DFT results

compound & space group & theory & shear modulus G [GPa] & Young's modulus [GPa] \\
\hline
MnSn3O8 & P21/c & r²SCAN+rVV10 & 105 & 270 \\
BaYCuS3 & Cmcm & r2SCAN & 31 & 79 \\
MnAuAlO4 & P2/c & r²SCAN+U & 52 & 137 \\
InGa3Sb3As & P63mc & r²SCAN+rVV10 & 32 & 81 \\
VW6MnZn8Al16 & Pm & r²SCAN+rVV10 & 108 & 263 \\
W16Mo15Ru & Immm & LDA & 140 & 367 \\
Ti4RuSe8 & P-3m1 & r2SCAN & 48 & 117 \\
In3Te2 & R-3m & r²SCAN+rVV10 & 20 & 51 \\
VW & Pm-3m & PBEsol & 77 & 210 \\
Ag3Mg2AsO6 & C2/m & r2SCAN & 47 & 126 \\
Ba6La3Cu6Ta3O25 & Pmm2 & r2SCAN & 77 & 194 \\
CoAl3 & P63/mmc & r2SCAN & 80 & 202 \\